Calculated properties

## α-quartz SiO$_2$(10$\bar{1}$0) surface with 7.6 vicinal Si-OH groups per nm², etch step (*O)3Si(OH) + HF(g) + H2O(g) → (*O)2SiF(OH) + *OH + H2O(g) (HF breaking the Si-O back bond, with H2O as the proton's relay), 1.31 nm² cell
HSE06-D3(BJ)//r²SCAN+rVV10 results
remark: not checked against measurements
coadsorption energy E$_{coads}$ of both reactant molecules (negative = bound): -1.35 eV
energy of reaction for infinitely separated reactants and products: 0.35 eV
reaction energy from separated reactants to separated products at the most favorable site found: -0.31 eV
ΔE (separated reactants → adsorbed products): -0.09 eV